Al₃P₂Bi in P4̄m2 | r2SCAN (remark: without LO-TO splitting) | ω_max(Γ): 437 cm⁻¹
SrAgAuAl3 in P63/mmc | r2SCAN | mean atomic volume: 20.0 Å3/atom
W₃Ta₈Mo in Immm | PET-OMAD-S (machine-learned potential) | transverse elastic wave velocity in the polycrystal: 1.591 km s⁻¹ | Debye temperature Θ_D from the average sound velocity: 209.2 K
Nb2Mo2CN2 in Imm2 | SevenNet-0 (machine-learned potential) | mean atomic volume: 11.9 Å3/atom
SrRu2O6 in P-31m, -1.6% biaxial strain in the (10-10) plane | r²SCAN+rVV10 | E_strain: 2.645 meV per atom | average in-plane stress (σ_xx + σ_yy)/2 (tensile > 0): -2.047 GPa
TiMnIrSn in F4̄3m | MACE-MPA-0 (machine-learned potential) | minimum optical phonon frequency ω_min at the Γ point (imaginary modes negative): 148.8 cm⁻¹
Hf₄Nb₄ZnIn in Cmmm | PBEsol | mean atomic volume: 19.0 Å3/atom
Cd₂HgSTe₂ in P3m1 | PBEsol | modulus of rigidity (Hill average): 14.08 GPa | Hill-averaged Young's modulus: 38.28 GPa | elastic stiffness c11: 67.89 GPa | elastic stiffness c12: 36.00 GPa | elastic stiffness c13: 31.76 GPa | elastic stiffness c33: 75.15 GPa
Y6AlGaCN in F-43m | r²SCAN+rVV10 | density of electronic states g(E) within roughly 0.4 eV on either side of the Fermi level: 0.284 states/eV per atom
AgCuAl2Te4 in I-42m | GAM | compression modulus: 37 GPa
InLaPt4 in F-43m | MS-B86bl | heat of formation: -0.85 eV per atom
TaNb₂N₃ in P6̄2c | PBEsol | mean atomic volume: 11.2 Å3/atom